First-principles data

tetragonal CaGe2S3 in I4/mmm, No. 139 was studied in hybrid DFT (HSE06), where its calculated band gap E_g equals 1.0 eV.
monoclinic Pt2MnSe6 in C2/m, No. 12 (NM calculation) was studied in rev-vdW-DF2, where its atomic volume equals 21 Å³ per atom.
monoclinic Sc6SiC in P2/m, No. 10 was studied in DFT (r2SCAN), where its heat of formation equals -0.2 eV per atom.
monoclinic NiIrMo in P21/m, No. 11 was studied in hybrid DFT (HSE06), where its density of states within about 0.2 eV of the Fermi energy equals 0.551 states/eV per atom, its arithmetic mean of the Voigt and Reuss shear moduli equals 118.2 GPa, its isotropic Young's modulus in the Voigt–Reuss–Hill (VRH) scheme equals 313.9 GPa, its Poisson's ratio (Hill) equals 0.328, its longitudinal sound speed in the polycrystalline material equals 5.638 km/s and its isotropic aggregate V_S equals 2.851 km/s.